Simulation summary

At the r²SCAN molecular dynamics level, one impact of a neutral 35 eV Ar atom on Si(100)-(2×1), with one Cl on each dimer atom (incident along the normal, on a line that passes 1.91 Å from Si 1.2 Å below the top and 0.14 Å from Si 2.5 Å below the top, slab at 0 K, at the moment of the greatest force on the projectile) (remark: the slab is thin for this impact; one trajectory, not a mean) shows a projectile depth below the topmost host atom (negative if above) of 1.24 Å.